Simulation summary

1. SrAs2P (#12): DFT (r2SCAN) E_f -0.7 eV/atom
2. BiAgY4S8 (#160): r2SCAN+rVV10 E_f -1.8 eV/atom
3. Zn2AuCu (#139): DFT (r2SCAN) E_f -0.2 eV/atom
4. CuLi4NBr2 (#71): DFT (r2SCAN) E_f -1.0 eV/atom